the reaction Ni(CH3C(O)CHC(CH2)O)* → Ni* + CH3C(O)CHC(CH2)O* on Ni/Si-terminated NiSi(111) by harmonic transition-state theory on RPBE//rev-vdW-DF2 => 200 °C forward rate constant, log10(k/s⁻¹) 4.2, 300 °C forward rate constant, log10(k/s⁻¹) 5.7, 400 °C forward rate constant, log10(k/s⁻¹) 6.7, log10 of the reverse reaction rate per site in s⁻¹ at unit coverages and 300 °C 4.7